DFT results

1. ZrB₂ (space group #191), vanadium hopping between interstitial positions: RPBE on r2SCAN geometries (remark: not checked against measurements; may not be converged with the cell's size) transition-state solution energy of V, highest saddle, vs. elemental bulk V 10.88 eV
2. monoclinic HfO₂, W_{Hf}-Y_{Hf} complex, lowest formation energy configuration for each q: DD-r2SCAN (remark: the supercell may bias an open shell's anisotropy; not checked against measurements) lowest principal value of the force dipole tensor at defect charge q = -1, Fermi level at the top of the valence band (positive when it dilates the crystal) 4.0 eV, P_2 (principal elastic dipole components ordered P_1 ≤ P_2 ≤ P_3, positive = expansive), q = -1, E_F = E_VBM 5.4 eV, largest principal elastic dipole component, q = -1, Fermi level referenced to and set at the VBM (positive sign for lattice dilation) 10.8 eV
3. fluorinated α-Al₂O₃(0001) with 15.3 F/nm², ligand transfer F* + AlCl(CH3)2 → CH3* + AlFCl(CH3), which hands CH3 to a top Al atom (originally bonded to 3 O and 3 F; already with 1 CH3 in place of as many F), A = 1.37 nm² per surface cell: RPBE//r2SCAN+rVV10 (remark: r2SCAN+rVV10 missed its lab check on barriers; a lower path may exist; a surface atom is also pulled from its site; other bonds change too) barrier height measured from the adsorbed state 1.55 eV, saddle-point energy relative to the separated reactants 1.79 eV, transition-state energy relative to the adsorbed products 1.37 eV
4. Ti substituting for Ni at the coincidence interface of Si-terminated NiSi2(111) with O-terminated α-quartz SiO2(0001), solute on an Ni site, 1.3 Å from the interface, 0.88 nm²/solute, 7:4 matched surface cells, rotated 19.1°, SiO₂ strained by 2.4%/2.4%: DFT (r2SCAN) (remark: not checked against measurements; an idealized interface, with no sites tried inside the SiO2; the partner has distorted; the two sides sheared, so it depends on the coverage) segregation energy from its most stable form, off the lattice sites beside an empty Ni site, in bulk NiSi2 (negative if bound) -1.95 eV
5. the reaction Ta(CH3O)5(NH3)* → Ta(CH3O)5(NH2)* + H* on N-terminated ε-TaN(10-11): r2SCAN+rVV10//rev-vdW-DF2 (remark: the same calculation in rev-vdW-DF2 missed its lab check; the barrier may be too low, as DFT didn't follow the whole path) forward activation barrier from the adsorbed reactant 1.18 eV
6. polar orthorhombic (Pca21) ZrO2 with Sc on 6.25% of the cation sites, compensating vacancies on 1.56% of the O sites and uncompensated vacancies on 3.12% of the O sites, stress-free, one quasi-random Zr30Sc2O61 cell, uniform polarization reversal through the tetragonal structure: r2SCAN+rVV10 (remark: not checked against measurements; probably an upper bound) energy barrier for polarization reversal 30.7 meV per formula unit
7. wurtzite Zn0.67Mg0.33O with Se on 8.33% of the anion sites, stress-free, one quasi-random Zn32Mg16O44Se4 cell, lowest unconstrained path found for polarization reversal in 48 formula units: HSE06 on r2SCAN+rVV10 geometries (remark: not checked against measurements) energy barrier for polarization reversal 43.6 meV per formula unit
8. H₃O⁺-assisted cleavage of the Si–O bond by H₃PO₄ in water for the Si(OH)F₂-OSiH₃ cluster model of SiO₂, 3 more waters included explicitly, 1 mol dm⁻³ etchant with its components already associated, proceeds associatively: B3LYP-D4/C-PCM (remark: this method missed its lab check) free energy difference at 25 °C between the two points that fix the ωB97M-V barrier (upper minus lower) 55.5 kJ mol⁻¹
9. the reaction Ru(Me-amd)2(CO)2* → Ru(CH3NC(CH3)NCH2)(Me-amd)(CO)2* + H* on Al-terminated RuAl(100) precovered with 13.6 H per nm², 1.61 nm² cell, Me-amd: N,N'-dimethylacetamidinate: harmonic transition-state theory on r2SCAN+rVV10//rev-vdW-DF2 (remark: the same calculation in rev-vdW-DF2 missed its lab check on clean surfaces' barriers; may be too fast, as any rise to the separated fragments isn't counted) log10 k_fwd (s⁻¹) at 200 °C 2.5, log10 k_fwd (s⁻¹) at 300 °C 4.0, log10 k_fwd (s⁻¹) at 400 °C 5.1, log10 of the unblocked reaction probability per gas-surface encounter at 300 °C (no blocking by the layer) 0.0
10. Ce_Ga-doped α-Ga₂O₃ (R-3c) at 3.12% Ga-site occupancy (1.3×10^21 cm^-3), regularly spaced neutral dopants, constrained to the pristine r2SCAN cell, no SO coupling: TASK on r2SCAN geometries (remark: the same calculation in HSE06 missed its lab check; dopant states pin the Fermi level, so the carrier count is an estimate) cc component of the optical mass tensor for undoped host bands rigidly filled to the same electron density 0.334 m_0, rigid-band optical mass m*_opt perpendicular to c of the undoped crystal at matched electron density 0.322 m_0
11. H/Si₀.₅Ge₀.₅(100)-(2×1) with 1 H on every dimer atom, reaction Si-H* + SiH2(NEt2)2 → Si-SiH2(NEt2)* + HNEt2 (ligand exchange on a hydrogen-ended surface), lateral cell area of 1.22 nm²: r2SCAN+rVV10 (remark: one random arrangement of the alloy; the saddle covers only part of the step) ΔZPE‡ (transition state minus adsorbed state) 0.12 eV, zero-point vibrational contribution to the energy of the activated complex, relative to the separated reactants 0.12 eV
12. O₃ on unterminated 4H-SiC(112̄0), coverage 0.93 per nm², reacted: split into 3 × O (on Si), 2 O-O bonds opened: HSE06-D3//r2SCAN+rVV10 (remark: the same calculation in r2SCAN+rVV10 missed its lab check; other products may be lower) adsorption energy with surface reaction, referenced to the gas-phase molecule (exothermic negative) -9.90 eV
13. hexagonal Laves phase YOs₂: DFT (r2SCAN) (remark: the lattice has imaginary phonons at 295 K in one or more functionals) lattice parameter a 5.2763 angstrom, c-axis length 8.8975 angstrom [measured: a = 5.307, c = 8.786 Å (MgZn2 type (C14))]
14. bare Co(0001) slab, O atom (in ClMoO2; bonded to Mo, and to 2 Co of the surface) of the adsorbed product of the step MoO2Cl2 → MoO2Cl* + Cl*, surface coverage 1.19 nm⁻²: r2SCAN ΔSCF on r2SCAN+rVV10 geometries (remark: its lab check passed, but had no case like this; the product may have lower forms) O 1s binding energy (referenced to the Fermi level, calibrated to one measured line) 530.32 eV
15. BP (space group #216), brittle cleavage parallel to the (100) crystallographic plane, split across an interplanar gap of 1.13 Å, exposing phosphorus on one face and boron on the opposite face: PBEsol on rescaled r2SCAN geometries (remark: not checked against measurements) σ_max of the rigid traction–separation curve (estimated at the r²SCAN peak position) 66.5 GPa
16. reconstructed adsorbate-free β-Ga₂O₃(010), recoil ejection of Ga from the surface, momentum imparted along the outward normal to Ga lying 0.29 Å below the uppermost atom and held to the surface by 4 Ga-O bonds, 1.37 nm² surface cell at 0 K: HSE06 on r2SCAN geometries (remark: not checked against measurements) vertical dissociation energy for removing a neutral gallium atom at fixed geometry 11.26 eV